DFT results

When a neutral vacancy on the oxygen sublattice in BaCdOPo in P6<sub>3</sub>mc, No. 186 (32 atoms per supercell, pure elements as reference) is calculated with r2SCAN+D3(BJ)-ATM (remark: doubtful: it includes the strain energy of another functional's geometry), the ΔE<sub>f</sub> is 3.72 eV. When the (010) surface of TiNbAl6 in C2/m (9.5 Å film) is calculated with WC, the workfunction is 4.11 eV.